According to PBEsol, the close-packed A-step edge (square microfacet) on the (111) face of Co1 Si2 (fluorite structure, unreconstructed, terrace ending in a whole Si-Co-Si layer, one layer high, from the vicinal (335) surface with terraces 11.9 Å wide, second lowest-energy edge termination in PBEsol at midway chemical potentials, whose least coordinated atom is Si with 5 neighbours, stoichiometric) (remark: the same calculation in r2SCAN+rVV10 missed its lab check) has a formation energy per step-edge period of 1210 meV and a step formation energy β per unit length of 322.0 meV/Å.
According to PBEsol, the ledge along [1-11] on the (110)-oriented surface of cubic Al1 Ni1 in Pm-3m, cubic (unreconstructed, one layer high, from the vicinal (3 2 -1) surface with terraces 5.8 Å wide) (remark: the same calculation in r2SCAN+rVV10 missed its lab check) has a formation energy per step-edge period of 728 meV and a step formation energy β per unit length of 146.9 meV/Å.
According to r2SCAN+rVV10 on rescaled PBEsol geometries, the step along [1-10] on the (110) surface of Mo in Im-3m (unreconstructed, one layer high, from the vicinal (5 5 -2) surface with terraces 7.8 Å wide) (remark: this method missed its lab check) has a formation energy per step-edge period of 820 meV and a step formation energy β per unit length of 184.2 meV/Å.
According to LDA on rescaled PBEsol geometries, the densely packed steps that alternate between A and B on the (0001) facet of hexagonal Co in P63/mmc, hexagonal (unreconstructed, one layer high, from the vicinal (01-16) surface with terraces 6.4 Å wide, mean of two alternating steps) (remark: the same calculation in r2SCAN+rVV10 missed its lab check) has a formation energy per step-edge period of 503 meV and a step formation energy β per unit length of 207.0 meV/Å.
At the PBEsol level, a step running parallel to [011] on Al-terminated (100) terraces of cubic Al1 Ru1 in Pm-3m, cubic (unreconstructed, one layer high, from the vicinal (6 -1 1) surface with terraces 12.6 Å wide, third lowest-energy edge termination in PBEsol at midway chemical potentials, whose least coordinated atom is Al with 7 neighbours, with 1 fewer Al atom per period than the crystal and its terraces would have) (remark: the same calculation in r2SCAN+rVV10 missed its lab check) shows a formation energy per step period at the center of the chemical potential range bounded by the pure elements of 2303 meV, a step energy per unit length at chemical potentials midway between the pure-element limits of 546.9 meV/Å, a ledge energy per edge period in equilibrium with a pure ruthenium reservoir of 1689 meV and a ledge energy per edge period in equilibrium with a pure aluminum reservoir of 2917 meV.
According to r2SCAN+rVV10 on rescaled PBEsol geometries, the [1-210]-oriented step edge, as found on vicinal surfaces inclined toward (10-10), on the (10-11) face of hexagonal Ru in P63/mmc, hexagonal (unreconstructed, terrace ending in a close pair of planes, one layer high, from the vicinal (40-43) surface with terraces 18.2 Å wide, second lowest-energy edge termination in PBEsol, whose least coordinated atom is Ru with 6 neighbours) (remark: this method missed its lab check; run without spin, though a magnetic state lies lower; depends on the convention for the terraces' area, here their perpendicular projection) has a formation energy per step-edge period of 813 meV and a step formation energy β per unit length of 301.0 meV/Å.
At the LDA on rescaled PBEsol geometries level, the ledge along [001] on the (110)-oriented surface of cubic W in Im-3m, cubic (unreconstructed, one layer high, from the vicinal (320) surface with terraces 11.2 Å wide) (remark: the same calculation in r2SCAN+rVV10 missed its lab check) shows a formation energy per step-edge period of 940 meV and a step formation energy β per unit length of 299.2 meV/Å.
At the r2SCAN+rVV10 on rescaled PBEsol geometries level, the ledge along [001] on the (110)-oriented surface of cubic Cu in Fm-3m, cubic (unreconstructed, one layer high, from the vicinal (320) surface with terraces 6.3 Å wide) (remark: this method missed its lab check) shows a formation energy per step-edge period of 171 meV and a step formation energy β per unit length of 47.8 meV/Å.